Calculated properties

compound & symmetry & theory & DOS within ~0.4 eV of EF [states/eV per atom] \\
\hline
orthorhombic Ti3NTe & No. 63 & optB88-vdW & 0.723 \\